* cubic diamond (C), Ni interstitial defect, neutral: PBEsol (partly with r2SCAN force constants) + T-matrix (remark: not checked against measurements; from a small supercell, whose images affect the defect strongly) phonon-scattering resonance frequency f_res 3.7 THz